DFT results

vdW-DF2 predicts that PH3 adsorbed on bare Ta(110) (coverage 0.81 per nm², reacted: split into P (on Ta) and 3 × H (on Ta), 3 P-H bonds opened) has a shortest bond from adsorbate P to surface Ta of 2.50 Å.